Calculated properties

Zr-Ti-Pt compound Zr2TiPt9 in P-3m1, trigonal; PBEsol; theoretical bandgap energy: 0.00 eV
Cd4ZnSe2Te3 in Imm2, orthorhombic, (010) slab, film 6.6 angstroms in thickness; r2SCAN; IP: 5.48 eV
lanthanum palladium aluminum silicide La3PdAl3Si2 in P31m, trigonal, Al_{Si}× center, pure-element reservoirs, 27-atom supercell; HSE06 (remark: doubtful: it includes the strain energy of another functional's geometry); defect formation enthalpy ΔHf: 0.62 eV
indium aluminum arsenide In5Al3As8 in Cm, monoclinic, Ge_{Al} center (site 2 of 3), sublattice concentration 1/6; MS1 (remark: doubtful: it includes the strain energy of another functional's geometry); energy of substitution: 1.77 eV
Co3PtNi2 in I41/amd, (001) surface, 15.8 Å film; PBEsol; theoretical bandgap energy: 0.00 eV
chromium titanium germanide CrTi2Ge2 in P4/mbm, tetragonal, Zr_{Ti} center, sublattice concentration 1/12; r2SCAN; energy of substitution: -0.08 eV
La2PtSi2 in C2/m, neutral H interstitial, 30-atom cell; BEEF-vdW (remark: doubtful: the average over energy may be far from the value at the Fermi level itself, and can even change the other way); average DOS within approximately ±0.4 eV of the Fermi level: 0.617 states/eV per atom
MoCr2 in P63/mmc, neutral C interstitial, 36-atom cell, Cr-rich; LDA (remark: doubtful: it includes the strain energy of another functional's geometry); defect formation enthalpy ΔHf: -0.11 eV